First-principles data

β-Si3N4(0001) slab terminated by 6.0 NH2 and 6.0 NH per square nanometer of surface, surface N atom (bonded to 2 H and Si, and to B of the adsorbate; donating an H bond to N; level with the adsorbate-free surface's top heavy atom) beside intact adsorbed BF3, 0.67 nm⁻² coverage by r2SCAN+rVV10 => smallest bonded N–H distance 1.02 Å, longest N-H bond distance 1.03 Å, bond distance R(N–Si) 1.81 Å, r(N_surf–B_ads) 1.62 Å, H···N distance of the donated hydrogen bond 2.05 Å
(NH2 + H)/Si(100)-(2×1) (one pair per dimer, all NH2 on one side of the row), surface N atom (bonded to 2 H and Si, and to Al of the adsorbate; donating an H bond to N; 0.1 Å below the adsorbate-free surface's top heavy atom) beside intact adsorbed AlMe2Cl, 0.85 nm⁻² coverage by r2SCAN+rVV10 => smallest bonded N–H distance 1.02 Å, longest N-H bond distance 1.03 Å, bond distance R(N–Si) 1.84 Å, r(N_surf–Al_ads) 2.01 Å, H···N distance of the donated hydrogen bond 2.19 Å
a-HfO2 (6.7 OH/nm²), N atom (bonded to 2 H and C, and to Hf of the surface; donating an H bond to O) of intact adsorbed aniline, 0.84 nm⁻² coverage by r2SCAN+rVV10 (remark: one small patch, and a learned potential made the glass) => smallest bonded N–H distance 1.01 Å, longest N-H bond distance 1.03 Å, bond distance R(N–C) 1.42 Å, nitrogen–hafnium bond distance to the surface 2.46 Å, H···O distance of the donated hydrogen bond 1.86 Å, z coordinate relative to the highest non-hydrogen atom of the slab without adsorbate -0.8 Å
a-SiO2 (4.1 OH/nm²), N atom (in C2H8N, which has no bond to the surface; bonded to 2 H and 2 C; donating 2 H bonds to O) of reacted HNMe2 (turned into C2H8N (with H from the slab, with no bond to the surface)), 0.69 nm⁻² coverage by r2SCAN+rVV10 (remark: one small patch, and a learned potential made the glass; the surface is metastable, as it has a lower form; other products may be lower) => smallest bonded N–H distance 1.02 Å, longest N-H bond distance 1.16 Å, bond distance R(N–C) 1.47 Å, r(H···O) of the shortest donated H-bond 1.33 Å, z coordinate relative to the highest non-hydrogen atom of the slab without adsorbate 0.2 Å
Ru(0001)-(1×1)-H with H in all fcc hollows, N atom (bonded to 2 H, and to 2 Ru of the surface) of intact adsorbed NH2, 0.99 nm⁻² coverage by r2SCAN+rVV10 (remark: at best metastable, as a reacted form is lower; a bond of the surface opens) => smallest bonded N–H distance 1.01 Å, longest N-H bond distance 1.02 Å, nitrogen–ruthenium bond distance to the surface 2.09 Å, z coordinate relative to the highest non-hydrogen atom of the slab without adsorbate 1.7 Å